Calculated properties

Compound, Theory, Remark, Barrier height for holes going from the film to the substrate [eV], Barrier height for electrons going from the substrate to the film [eV], experimental value
P63/mmc WSe2(0001) on Pnma SnS(100), r2SCAN+rVV10 with HSE06 band edges, -, -0.477, -0.290, -
RbTbSe2 (10-14) (R-3m)/lead bromide (101) (Pnma) heterostructure, r2SCAN+rVV10 with HSE06 band edges, 4f levels left out, 1.48, 0.509, -
F-43m GaAs(100) on P42/nmc HfO2(001), r2SCAN+rVV10 with HSE06 band edges, -, 4.57, -0.429, "the interface of HfO2 with GaAs: valence band offset = 2 eV (GaAs's edge is the higher, approximate value, photoemission), conduction band offset = 1.9 eV (in size)"
F-43m SiC(110) on Ia-3d Y3Al5O12(110), r2SCAN+rVV10 with HSE06 band edges, -, 1.75, -2.27, -
Cu2ZnSiTe4 (001) (I-42m)/molybdenum ditelluride (0001) (P63/mmc) heterostructure, r2SCAN+rVV10 with HSE06 band edges, -, 0.792, 0.462, -
P63mc ZnO(10-10) on P-1 HfZrO4(101) [baddeleyite (-101)], r2SCAN+rVV10 with HSE06 band edges, -, 0.266, -2.58, -
Cu2MgSiSe4 (110) (Pmn21)/calcium oxide (100) (Fm-3m) heterostructure, r2SCAN+rVV10 with HSE06 band edges, -, 1.22, -1.98, -
P21/c NdS2(100) on I-42d CuInSe2(110), r2SCAN+rVV10 with HSE06 band edges, 4f levels left out, -0.512, -0.237, -